First-principles data

crystal, case, theory, remark, result
the gas-phase reaction PtF4 → PtF3 + F, -, PBE0-D3(BJ), not checked against measurements; spin-orbit coupling is treated only roughly, ΔH_rxn at 298 K 287.7 kJ mol⁻¹; reaction entropy at 298 K and 1 bar 151 J/(mol K)
free pair of neutral phosphorus and calcium atoms, "lowest-energy state found, zero impact parameter, as a function of c.m. collision energy", scalar-relativistic PBE0, not checked against measurements, minimum internuclear distance at a collision energy of 1 eV 1.893 Å; minimum internuclear distance at a collision energy of 3 eV 1.750 Å; minimum internuclear distance at a collision energy of 10 eV 1.497 Å; minimum internuclear distance at a collision energy of 30 eV 1.223 Å; minimum internuclear distance at a collision energy of 100 eV 0.952 Å; minimum internuclear distance at a collision energy of 300 eV 0.685 Å